With rev-vdW-DF2, we obtain for solid Cr(C12H13)2 (C12H13 has SMILES Cc1cc2c(C)ccc(C)[c-]2c1) (molecular solid, space group: P21/c, formula units per primitive cell: 6) a Cr-C bond length (avg.) of 2.158 Å, a shortest non-bonded C...H distance between molecules of 2.60 Å, a closest intermolecular H···H contact of 2.29 Å and a closest intermolecular C···C contact of 3.48 Å.